Formula & Symmetry & Case & Method & Remark & Result \\
\hline
CaLa2RhO6 & P21/c & - & DFT-r2SCAN & without LO-TO splitting & ω$_{max}$(Γ) 643 cm^-1 \\
Cu$_{2}$AlCrO$_{4}$ & P-3m1 & 600 K & r2SCAN+U & - & κ$_{ph}$ 22 W/(m K); phonon thermal conductivity of the isotopically pure crystal 22 W/(m K); lattice thermal conductivity κ$_{L}$ for 100 nm grains 14 W/(m K); lattice heat diffusivity 5.9 mm²/s; ρc_v 3.65 MJ/(m³ K); heat-capacity-weighted anharmonic phonon linewidth as a percentage of frequency 2.8 \\
ZrPd2Pt5 & I4/mmm & - & DFT-r2SCAN & - & resistivity at 300 K with current parallel to a 21 uOhm cm; resistivity parallel to c at 300 K 50 uOhm cm \\
W3MoTe6Se2 & P-6m2 & at 300 K & r2SCAN+rVV10 & - & Λ$_{median}$ of heat-carrying phonons 130 nm; median group velocity of heat-carrying phonons 2.2 km s⁻¹; thermal-conductivity-weighted median phonon lifetime 50 ps \\